Q: What does HSE06 on r2SCAN geometries give for a Ga atom (bonded to 4 O; 2.21 Å from the defect) at interstitial H (charge +1; as a hydroxyl; nearest metals Ga at 2.2 Å, Zn at 2.3 Å, Zn at 2.4 Å, In at 3.1 Å and Ga at 3.1 Å) in amorphous InGaZnO4 of low density (4.75 g/cm³) (remark: such values missed their lab check; a learned potential made the glass; includes a lasting rearrangement of the glass)?
A: The quadrupole coupling C_Q of ⁷¹Ga is 20.8 MHz.